CdSe(110) surface (F-43m), Cd atom 0.71 Å beneath the outermost atom of a relaxed 1×1 slab, Cd–Se-terminated on both sides, thickness 19.5 Å, interlayer spacing 2.17 Å at the cleavage plane
functional: DFT (r2SCAN)
atomic displacement along the outward surface normal from the bulk-truncated position: -0.53 Å
in-plane shift Δr_∥ from the bulk lattice site: 0.46 Å
Bader charge: 0.75 e
shortest cadmium-selenium distance: 2.583 Å

TiN (Fm-3m), close-packed A-type ledge, whose riser is a square microfacet, on the (111) face (titanium termination), one-layer step without reconstruction, taken from a (112) vicinal with 6.9 Å terraces, most stable PBEsol edge at the centre of the chemical potential window, lowest coordination at N (CN 3), 1.3 more N per period along the step than bulk and terraces account for, reported for the Ti atom of CN 3, counting neighbours out to 2.53 Å
functional: DFT (PBEsol)
displacement Δz from the ideal bulk site along the outward normal of the vicinal surface: -0.23 Å
mean bond strain with respect to the bulk crystal: -7.1 %
centre of the occupied d band (ε_d − E_F): -2.96 eV

ZrAl3 (I4/mmm), (001) surface, D023 structure, 17.2 Å slab, relaxed in the 1×1 cell, cut between atomic planes 2.14 Å apart, with 1 Al per cell outermost on one side and 2 Al per cell on the other, on the side cut with 2 Al per cell outermost, for the Al atom 2.09 Å below the outermost atom
functional: DFT (r2SCAN)
remark: r2SCAN probably overstates the clean faces' magnetism
atomic displacement along the outward surface normal from the bulk-truncated position: -0.05 Å
in-plane shift Δr_∥ from the bulk lattice site: 0.00 Å
Bader charge: -0.30 e
shortest aluminum-zirconium distance: 2.829 Å
local magnetic moment: 0.00 μB

IrSi(101) surface (Pnma), MnP-type lattice, b < a < c, 16.6 Å slab in a relaxed 1×1 cell, cleavage between atomic planes with 0.98 Å separation, both surfaces ending in Si, the Ir atom 0.33 Å deeper than the outermost atom
functional: DFT (r2SCAN)
atomic displacement along the outward surface normal from the bulk-truncated position: -0.04 Å
in-plane shift Δr_∥ from the bulk lattice site: 0.05 Å
Bader charge: -1.15 e
shortest iridium-silicon distance: 2.379 Å

Ni (Fm-3m), close-packed B-type step (triangular microfacet) on the (111) surface, Ni atom coordinated by 11 atoms within 2.94 Å, non-reconstructed (553) vicinal with single-height steps separating terraces of width 9.2 Å
functional: DFT (PBEsol)
displacement Δz from the ideal bulk site along the outward normal of the vicinal surface: 0.04 Å
mean bond strain with respect to the bulk crystal: -0.1 %
centre of the occupied d band (ε_d − E_F): -2.02 eV
local magnetic moment: 0.63 μB

Ti(10-11) surface (P63/mmc), slab thickness 15.6 Å, relaxed 1×1 surface cell, interlayer spacing at the cut 1.86 Å, Ti at a depth of 2.46 Å from the outermost atom
functional: DFT (r2SCAN)
remark: in r2SCAN the structure is unstable, or nearly so, even before it's strained; r2SCAN probably overstates the clean faces' magnetism
atomic displacement along the outward surface normal from the bulk-truncated position: 0.04 Å
in-plane shift Δr_∥ from the bulk lattice site: 0.02 Å
shortest Ti-Ti interatomic distance: 2.789 Å
local magnetic moment: 0.00 μB

TaN(11-20) surface (P-62m), ε-phase structure, 15.6 Å slab, relaxed in the 1×1 cell, cut between atomic planes 1.58 Å apart, with N outermost on one side and Ta on the other, on the side cut with Ta outermost, for the Ta atom 0.78 Å below the outermost atom
functional: DFT (r2SCAN)
remark: may depend on the slab's thickness; r2SCAN probably overstates the clean faces' magnetism; the clean faces are a reconstruction, which may need heat to form
atomic displacement along the outward surface normal from the bulk-truncated position: -0.22 Å
in-plane shift Δr_∥ from the bulk lattice site: 0.15 Å
Bader charge: 1.32 e
shortest tantalum-nitrogen distance: 2.138 Å

Co (P63/mmc), step along [-12-10] (that of faces tilted towards (0001)) on the (10-11) surface, unreconstructed, terrace ending in a close pair of planes, one layer high, from the vicinal (20-23) surface with terraces 10.0 Å wide, lowest-energy edge termination in PBEsol, whose least coordinated atom is Co with 7 neighbours, for the Co atom with 7 neighbours within 2.92 Å
functional: DFT (PBEsol)
displacement Δz from the ideal bulk site along the outward normal of the vicinal surface: -0.10 Å
mean bond strain with respect to the bulk crystal: -1.9 %
centre of the occupied d band (ε_d − E_F): -2.03 eV
local magnetic moment: 1.83 μB

Pt (Fm-3m), kink in a close-packed, triangular-microfaceted step of type B bounding the (111) terrace, stepped and kinked (9 11 5) surface, not reconstructed, inter-kink distance = 6.9 Å, terrace width = 8.0 Å, at the Pt site coordinated by 10 atoms within 3.32 Å
functional: DFT (PBEsol)
displacement Δz from the ideal bulk site along the outward normal of the vicinal surface: 0.17 Å
mean bond strain with respect to the bulk crystal: 0.4 %
centre of the occupied d band (ε_d − E_F): -2.91 eV

SiO2 (P3121), (01-12) surface, α-quartz structure, 16.0 Å slab, relaxed in the 1×1 cell, cut between atomic planes 0.23 Å apart, with O outermost on one side and Si on the other, on the side cut with O outermost, for the O atom 0.64 Å below the outermost atom
functional: DFT (r2SCAN)
remark: a lower magnetic state may have been missed; may depend on the slab's thickness; the slab may have begun to change phase, so it may depend on the thickness; the clean faces are a reconstruction, which may need heat to form; the indices depend on the axes' setting, which may be turned 180° about c from the usual one
atomic displacement along the outward surface normal from the bulk-truncated position: -1.39 Å
in-plane shift Δr_∥ from the bulk lattice site: 0.09 Å
Bader charge: -1.62 e
shortest oxygen-silicon distance: 1.629 Å

SiC(10-10) surface (P63mc), WZ, 18.6 Å slab, (1×1) relaxed, cut through a 1.77 Å layer gap, Si+C termination on each face, C site 0.76 Å below the top atom
functional: DFT (r2SCAN)
atomic displacement along the outward surface normal from the bulk-truncated position: 0.04 Å
in-plane shift Δr_∥ from the bulk lattice site: 0.07 Å
Bader charge: -2.75 e
shortest carbon-silicon distance: 1.835 Å

NiSi2, non-close-packed step running along [11-2] on the (111) surface, C1 (fluorite), unreconstructed, vicinal plane: (375), terrace: 9.5 Å wide with a complete Si-Ni-Si top layer, step: one layer high, edge: most stable in PBEsol at the centre of the chemical potential window, lowest coordination number: 5 (Si), excess over bulk and terraces: 1 Si per period, site average: Ni with coordination number 7 within 2.80 Å
functional: DFT (PBEsol)
displacement Δz from the ideal bulk site along the outward normal of the vicinal surface: -0.03 Å
mean bond strain with respect to the bulk crystal: -0.5 %
centre of the occupied d band (ε_d − E_F): -3.19 eV

CaO(211) surface (Fm-3m), 15.6 Å slab model cleaved across an interlayer gap of 0.98 Å, relaxed with (1×1) periodicity, each face ending in Ca and O, O atom 1.27 Å deeper than the atom nearest the vacuum
functional: DFT (r2SCAN)
atomic displacement along the outward surface normal from the bulk-truncated position: 0.14 Å
in-plane shift Δr_∥ from the bulk lattice site: 0.20 Å
Bader charge: -1.48 e
shortest oxygen-calcium distance: 2.182 Å

HfSi2(100) surface (Cmcm), C49 phase with c < a < b, 16.5 Å-thick slab relaxed in a 1×1 cell, cleaved so that one atomic plane's atoms go partly to each side, 1 Hf and 1 Si per cell on top of one surface and 1 Hf and 3 Si per cell on the other, surface with 1 Hf and 1 Si per cell on top, Hf atom at a depth of 1.27 Å from the outermost atom
functional: DFT (r2SCAN)
remark: r2SCAN probably overstates the clean faces' magnetism
atomic displacement along the outward surface normal from the bulk-truncated position: -1.26 Å
in-plane shift Δr_∥ from the bulk lattice site: 1.82 Å
Bader charge: 1.31 e
shortest hafnium-silicon distance: 2.664 Å
local magnetic moment: 0.04 μB

P(010) surface (Cmce), black-phosphorus-type structure, axes a < c < b, 16.0 Å slab, relaxed in the 1×1 cell, cut between atomic planes 3.22 Å apart, for the P atom 2.11 Å below the outermost atom
functional: r²SCAN+rVV10
atomic displacement along the outward surface normal from the bulk-truncated position: 0.00 Å
in-plane shift Δr_∥ from the bulk lattice site: 0.00 Å
Bader charge: 0.00 e
shortest P-P interatomic distance: 2.212 Å

Ir (Fm-3m), kink in the step along [011] on the (100) surface, unreconstructed, from the vicinal (29 -5 3) surface with kinks 10.8 Å apart and terraces 9.8 Å wide, for the Ir atom with 11 neighbours within 3.25 Å
functional: DFT (PBEsol)
displacement Δz from the ideal bulk site along the outward normal of the vicinal surface: 0.05 Å
mean bond strain with respect to the bulk crystal: -0.6 %
centre of the occupied d band (ε_d − E_F): -3.70 eV